one-shot HSE06 on r²SCAN+rVV10 orbitals and geometries run on unsupported (010) nanosheet comprising 6 cationic layers of m-ZrO2 (P21/c), with 2 × (O replaced by NH) on each face per 27 Å² cell (remark: not checked against measurements; sensitive to the arrangement of H) finished: shift in bulk-based ionization potential from the bare-slab value (averaged over both surfaces) = -2.13 eV